First-principles data

Crystal & Case & Theory & Remark & Result \\
\hline
reaction Co(tmeda)Cl2* → Co(CH3N(CH3)CH2CHN(CH3)CH3)Cl2* + H* on Si-terminated CoSi2(111) precovered with 5.4 CH3 per nm² & 1.49 nm² cell, tmeda: tetramethylethylenediamine & harmonic transition-state theory on rev-vdW-DF2 & this method missed its lab check on clean surfaces' barriers; the surface itself rearranges; any barrier to entering the layer is left out; only an estimate, as no saddle converged; may be too fast, as any rise to the separated fragments isn't counted & log10 of the reactive sticking coefficient at 300 °C, neglecting site blocking by the layer 0.0 \\
baddeleyite-type HfO$_2$ & complex of W substituting for Hf and the O vacancy, charge +2, spin 1, on the O site with 3 Hf at a mean 2.08 Å, about C1 symmetry, nucleus: Hf with 7 O at 2.04 to 2.23 Å, 3.37 Å from the atom with the most spin & HSE06 & hardly checked against measurements for such a metal; the isotropic part lacks core polarization & isotropic hyperfine coupling constant of ¹⁷⁷Hf 13.4 MHz; axial part (A∥ − A$_{iso}$)/2 of the ¹⁷⁷Hf hyperfine tensor 0.45 MHz \\